1. amorphous Ta88Sc12 oxide: r2SCAN+rVV10 (remark: a learned potential made the glass) average BEC of O -2.45 e, average BEC of Sc 4.15 e, average BEC of Ta 6.06 e
2. amorphous zinc indium oxide (In/(Zn+In) = 0.44): r2SCAN+rVV10 (remark: a learned potential made the glass) average BEC of In 3.17 e, average BEC of O -2.11 e, average BEC of Zn 2.11 e